We ran SevenNet-0 (machine-learned potential) on tetragonal BaCo6As4 (space group I4/mmm, No. 139) and found that its formation energy is -0.4 eV/atom. We ran rVV10 on an isolated sheet of trigonal Ni2Al2Se5 (space group P-3m1, No. 164) (layer count 1) (remark: not the ground state; doubtful) and found that its formation energy is -0.5 eV/atom.